Simulation summary

H-covered 4H-SiC(0001) with bilayer steps, reaction SiH3(g) + H* → SiH4(g) (abstraction by a radical) at a surface C atom at a step's edge, 2.62 nm² cell | transition-state theory on r²SCAN+rVV10 (remark: this method missed its lab check on barriers; a barrierless path may exist) | log10 of the reaction rate per free site in s⁻¹ from the gas at 1 Torr and 1100 °C: 2.5 | log10 of the reaction rate per free site in s⁻¹ from the gas at 1 Torr and 1350 °C: 2.8 | log10 of the reaction rate per free site in s⁻¹ from the gas at 1 Torr and 1600 °C: 3.1
Si(100)-(2×1):H with one H per dimer atom, etch step (*Si)2(*SiH)SnH + HCl(g) → (*Si)2SnHCl + *SiH2 (HCl breaking the Sn-Si dimer bond; Sn in place of the reacting Si atom), simulation cell of 1.18 nm² | transition-state theory on RPBE//r²SCAN+rVV10 (remark: r2SCAN+rVV10 missed its lab check on barriers) | log10 of the reaction rate per free site in s⁻¹ from the gas phase at 1 Torr and 25 °C: -20.0 | log10 of the reaction rate per free site in s⁻¹ from the gas phase at 1 Torr and 250 °C: -10.0 | log10 of the reaction rate per free site in s⁻¹ from the gas phase at 1 Torr and 600 °C: -4.5
H-terminated Ge(110) (one H per surface Ge atom), etch step (*Ge)(*GeH)2GeH + HBr(g) → (*Ge)(*GeH)2GeBr + H2(g) (HBr replacing H), simulation cell of 1.36 nm² | transition-state theory on rev-vdW-DF2//r²SCAN+rVV10 (remark: r2SCAN+rVV10 missed its lab check on barriers) | log10 of the reaction rate per free site in s⁻¹ from the gas phase at 1 Torr and 25 °C: -10.7 | log10 of the reaction rate per free site in s⁻¹ from the gas phase at 1 Torr and 250 °C: -4.6 | log10 of the reaction rate per free site in s⁻¹ from the gas phase at 1 Torr and 600 °C: -1.3 | decadic logarithm of the barrier-crossing rate constant in s⁻¹ from the adsorbed state at 25 °C: -3.7 | decadic logarithm of the barrier-crossing rate constant in s⁻¹ from the adsorbed state at 250 °C: 3.3
bare Al(111) surface, etch step HF(g) → F (on 1 Al) + H (on 3 Al) (HF breaking its H-F bond), surface area of 1.10 nm² per cell | transition-state theory on r²SCAN+rVV10 (remark: not checked against measurements) | log10 of the reaction rate per free site (s⁻¹) from the gas at 1 Torr and 25 °C: 4.0 | log10 of the reaction rate per free site (s⁻¹) from the gas at 1 Torr and 250 °C: 3.7 | log10 of the reaction rate per free site (s⁻¹) from the gas at 1 Torr and 600 °C: 3.6 | common logarithm of the elementary-step rate constant in s⁻¹ at 25 °C, referenced to the adsorbed state: 9.7 | common logarithm of the elementary-step rate constant in s⁻¹ at 250 °C, referenced to the adsorbed state: 10.3
hydroxylated α-quartz SiO2(0001) surface with a geminal silanol density of 9.7 OH/nm², etch step (*O)SiF3 + HCl(g) → *OH + SiClF3(g) (HCl breaking the last Si-O back bond; once the site has reacted with 1 HF), surface area of 1.44 nm² per cell | transition-state theory on ωB97M-V//r²SCAN+rVV10 with a CCSD(T) cluster correction (remark: r2SCAN+rVV10 missed its lab check on barriers) | log10 of the reaction rate per free site (s⁻¹) from the gas at 1 Torr and 25 °C: -24.8 | log10 of the reaction rate per free site (s⁻¹) from the gas at 1 Torr and 250 °C: -13.3 | log10 of the reaction rate per free site (s⁻¹) from the gas at 1 Torr and 600 °C: -7.1 | common logarithm of the elementary-step rate constant in s⁻¹ at 25 °C, referenced to the adsorbed state: -17.3 | common logarithm of the elementary-step rate constant in s⁻¹ at 250 °C, referenced to the adsorbed state: -4.7
Si0.5Ge0.5(100)-(2×1), with one H on each dimer atom, etch step (*Ge)(*GeH)(*Si)SiH + H2O(g) → (*GeH)(*Si)SiH(OH) + *GeH (H2O breaking the Si-Ge back bond), at the Si that starts bonded to H at 1.49, Si at 2.36, Ge at 2.40 and Ge at 2.45 Å, whose 2.40 Å bond breaks, 1.22 nm² cell | transition-state theory on RPBE//r²SCAN+rVV10 (remark: r2SCAN+rVV10 missed its lab check on barriers; one random arrangement of the alloy) | log10 of the reaction rate per free site in s⁻¹ from the gas phase at 1 Torr and 25 °C: -23.5 | log10 of the reaction rate per free site in s⁻¹ from the gas phase at 1 Torr and 250 °C: -12.5 | log10 of the reaction rate per free site in s⁻¹ from the gas phase at 1 Torr and 600 °C: -6.5
β-Si3N4(0001) with 6.0 NH2 and 6.0 NH per nm², etch step (*N)2(*NH)Si(NH2) + HF(g) → (*N)2SiF(NH2)···*NH2 (HF adding across the Si-N back bond (to *NH), with a neighbouring group of the surface as the proton's relay), 1.50 nm² cell | transition-state theory on ωB97M-V//r²SCAN+rVV10 (remark: r2SCAN+rVV10 missed its lab check on barriers) | log10 of the reaction rate per free site (s⁻¹) from the gas at 1 Torr and 250 °C: -4.6 | log10 of the reaction rate per free site (s⁻¹) from the gas at 1 Torr and 600 °C: -1.9 | common logarithm of the elementary-step rate constant in s⁻¹ at 25 °C, referenced to the adsorbed state: -10.4 | common logarithm of the elementary-step rate constant in s⁻¹ at 250 °C, referenced to the adsorbed state: -0.6 | common logarithm of the elementary-step rate constant in s⁻¹ at 600 °C, referenced to the adsorbed state: 4.6
amorphous Si2N2O with NH2, OH and NH surface densities of 1.7, 3.4 and 3.4 nm⁻², respectively, etch step (*NH)2(*O)SiF + HF(g) → (*NH)(*O)SiF2 + *NH2 (HF breaking the Si-N back bond), Si site with initial bond lengths Si–F 1.59 Å, Si–O 1.64 Å, Si–N 1.69 and 1.71 Å, 1.71 Å bond cleaved, 1.18 nm² cell | transition-state theory on rev-vdW-DF2//r²SCAN+rVV10 (remark: r2SCAN+rVV10 missed its lab check on barriers; its edge-sharing tetrahedra may be unusually reactive; one patch of a glass that a learned potential made; one site of one small amorphous model; the surface is metastable, as it has a lower form) | log10 of the reaction rate per free site in s⁻¹ from the gas phase at 1 Torr and 250 °C: -0.7 | log10 of the reaction rate per free site in s⁻¹ from the gas phase at 1 Torr and 600 °C: 0.5 | decadic logarithm of the barrier-crossing rate constant in s⁻¹ from the adsorbed state at 25 °C: -2.9 | decadic logarithm of the barrier-crossing rate constant in s⁻¹ from the adsorbed state at 250 °C: 3.5 | decadic logarithm of the barrier-crossing rate constant in s⁻¹ from the adsorbed state at 600 °C: 6.9